Calculated properties

1. Zintl phase NaTl: r2SCAN permittivity at 633 nm (ε1) -20, permittivity at 633 nm (ε2) 26
2. BiInSn2Te4 in I-4m2: r²SCAN+rVV10 permittivity at 633 nm (ε1) -12, permittivity at 633 nm (ε2) 32
3. monoclinic Ba3Sn2Ge4 in C2/m: r2SCAN permittivity at 633 nm (ε1) 13, permittivity at 633 nm (ε2) 18
4. hexagonal ReB2 in P63/mmc: r2SCAN permittivity at 633 nm (ε1) 16, permittivity at 633 nm (ε2) 6.2
5. Sc4GaGeN2 in P-6m2: r2SCAN permittivity at 633 nm (ε1) -0.82, permittivity at 633 nm (ε2) 12
6. orthorhombic Ti2NbMo3 in Cmmm: r2SCAN permittivity at 633 nm (ε1) -2.5, permittivity at 633 nm (ε2) 18
7. YCo4B in P6/mmm: r2SCAN permittivity at 633 nm (ε1) -6.2, permittivity at 633 nm (ε2) 23
8. hexagonal Zr4GaC2Bi in P-6m2: r2SCAN permittivity at 633 nm (ε1) -1.7, permittivity at 633 nm (ε2) 16
9. MoRh3Zn2 in P4/mmm: r2SCAN permittivity at 633 nm (ε1) -4.5, permittivity at 633 nm (ε2) 28
10. orthorhombic Zn5Ga2 in Ibam: r2SCAN permittivity at 633 nm (ε1) -41, permittivity at 633 nm (ε2) 28
11. monoclinic Ba2Ir2Sn2B in C2/m: r2SCAN permittivity at 633 nm (ε1) 4.9, permittivity at 633 nm (ε2) 9.6
12. orthorhombic Ca4In3Si in Pmm2: r2SCAN permittivity at 633 nm (ε1) 0.50, permittivity at 633 nm (ε2) 19